First-principles data

crystal & space group & case & theory & remark & result \\
\hline
Mg2Ni3B & R-3m & neutral Ni-on-Mg antisite, 24-atom cell & DFT (PBEsol) & - & electronic density of states near the Fermi level (within about 0.4 eV) 0.593 states/eV per atom \\
La$_2$Ir$_4$CuAs$_3$ & P$\bar{4}$m2 & neutral As antisite on the Ir site ($\mathrm{As_{Ir}}$) (site 2 of 3), cell size N$_{atoms}$ = 40 & r2SCAN meta-GGA & - & electronic density of states near the Fermi level (within about 0.4 eV) 0.401 states/eV per atom \\
RuCoAl & F$\bar{4}$3m & - & r2SCAN meta-GGA & - & electronic density of states near the Fermi level (within about 0.4 eV) 0.615 states/eV per atom; spin polarization around the Fermi energy -35.66 %; max. atomic spin moment m$_s$ 1.961 μB \\
Nb2SSeTe2 & P3m1 & neutral Se-on-Te antisite (site 1 of 2), 24-atom cell & r2SCAN+rVV10 & doubtful: the cells may differ in a second way, such as a distortion that only some of them made, so their differences needn't come from the stated change & electronic density of states near the Fermi level (within about 0.4 eV) 0.597 states/eV per atom \\
PtPd$_6$Au$_2$ & C2/m & neutral vacant Au site ($\mathrm{Va_{Au}}$), cell size N$_{atoms}$ = 36 & r2SCAN meta-GGA & - & electronic density of states near the Fermi level (within about 0.4 eV) 1.431 states/eV per atom \\
C54 TiSi$_2$ & Fddd & Rh at the Ti position ($\mathrm{Rh_{Ti}}$), x_Rh = 6.25% & HSE06 hybrid DFT & - & electronic density of states near the Fermi level (within about 0.4 eV) 0.245 states/eV per atom \\
Ti$_6$BP$_2$ & P$\bar{6}$2m & neutral vacant Ti site ($\mathrm{Va_{Ti}}$) (12-fold site), cell size N$_{atoms}$ = 27 & TM & - & electronic density of states near the Fermi level (within about 0.4 eV) 0.659 states/eV per atom \\
Ca$_3$Cu$_4$Si$_2$ & C2/m & - & HISS & - & electronic density of states near the Fermi level (within about 0.4 eV) 0.306 states/eV per atom \\
MgScZr$_2$C & P4/mmm & N at the C position ($\mathrm{N_{C}}$), 1 out of 6 & BEEF-vdW & - & electronic density of states near the Fermi level (within about 0.4 eV) 0.677 states/eV per atom \\
HfZrAsP & P63mc & Na substituting for Zr, 1 in 8 & OFR2 & - & electronic density of states near the Fermi level (within about 0.4 eV) 0.342 states/eV per atom \\
Sr$_2$GeAsSb & P$\bar{1}$ & - & vdW-DF2 & - & electronic density of states near the Fermi level (within about 0.4 eV) 0.179 states/eV per atom \\
Ba$_2$MgPd$_4$Sb$_3$ & P$\bar{4}$m2 & neutral vacant Pd site ($\mathrm{Va_{Pd}}$) (site 1 of 3), cell size N$_{atoms}$ = 40 & DFT (PBEsol) & - & electronic density of states near the Fermi level (within about 0.4 eV) 0.474 states/eV per atom \\
Sc$_4$Au$_3$Ge & R$\bar{3}$m & neutral vacant Au site ($\mathrm{Va_{Au}}$) (next to 6 Au and 8 Sc), cell size N$_{atoms}$ = 32 & r2SCAN meta-GGA & doubtful: the average over energy may be far from the value at the Fermi level itself, and can even change the other way & electronic density of states near the Fermi level (within about 0.4 eV) 0.742 states/eV per atom \\
Rb$_2$AcOsO$_6$ & Fm$\bar{3}$m & Ba at the Rb position ($\mathrm{Ba_{Rb}}$), 1 out of 8 & r2SCAN meta-GGA & - & electronic density of states near the Fermi level (within about 0.4 eV) 0.557 states/eV per atom \\
Ga$_6$Al$_2$N$_5$As$_3$ & P1 & neutral As self-interstitial ($\mathrm{As_{i}}$), cell size N$_{atoms}$ = 32 & HSE06 hybrid DFT & - & electronic density of states near the Fermi level (within about 0.4 eV) 0.065 states/eV per atom \\
Pt$_4$AuZn$_{10}$ & C2/m & - & r2SCAN+SOC & - & electronic density of states near the Fermi level (within about 0.4 eV) 0.304 states/eV per atom \\
RhAl$_3$ & P4$_2$/mnm & - & DFT (PBEsol) & - & electronic density of states near the Fermi level (within about 0.4 eV) 0.231 states/eV per atom \\
Al$_2$GaTe$_3$ & C2/m & - & AM05 & - & electronic density of states near the Fermi level (within about 0.4 eV) 0.345 states/eV per atom \\
CrCo2Zn2 & I4/mmm & neutral Cr-on-Zn antisite, 25-atom cell & r2SCAN+rVV10 & doubtful: the cells may be in different spin or electronic states, so their differences needn't come from the stated change & electronic density of states near the Fermi level (within about 0.4 eV) 0.672 states/eV per atom; net spin magnetization integrated over the cell 6.097 μB \\
Nb$_{12}$SeS$_3$ & Fm$\bar{3}$ & - & DFT-LDA & - & electronic density of states near the Fermi level (within about 0.4 eV) 0.577 states/eV per atom \\
V7Fe6 & R-3m & - & DFT (PBEsol) & - & electronic density of states near the Fermi level (within about 0.4 eV) 1.289 states/eV per atom; spin polarization around the Fermi energy -6.22 %; modulus of rigidity (Hill average) 98.45 GPa; isotropic Young's modulus in the Voigt–Reuss–Hill (VRH) scheme 258.8 GPa; elastic tensor component C$_{11}$ 414.6 GPa; elastic tensor component C$_{12}$ 160.7 GPa \\
CaIr$_2$Ge$_2$ & I4/mmm & neutral vacant Ge site ($\mathrm{Va_{Ge}}$), cell size N$_{atoms}$ = 25 & rev-vdW-DF2 & - & electronic density of states near the Fermi level (within about 0.4 eV) 0.439 states/eV per atom \\
Sr$_2$NiAuN & P4/mmm & neutral vacant N site ($\mathrm{Va_{N}}$), cell size N$_{atoms}$ = 30 & OFR2 & - & electronic density of states near the Fermi level (within about 0.4 eV) 0.545 states/eV per atom \\
Ge$_4$SiC & I$\bar{4}$m2 & Sb at the Ge position ($\mathrm{Sb_{Ge}}$) (next to 2 C and 2 Ge), 1 out of 20 & PBEsol+D3(BJ) & - & electronic density of states near the Fermi level (within about 0.4 eV) 0.155 states/eV per atom \\